Computed values

formula; space group; system; method; result
HfGeS2; R-3m; -; PET-OMat-S (machine-learned potential); "elastic constant C44 19.64 GPa; Poisson's ratio (Hill average) 0.271"
YWN3 (yttrium tungsten nitride); R3c; at 5 GPa; LDA; "mean electronic relative permittivity 13.03; long-wavelength refractive index (mean over directions) 3.610"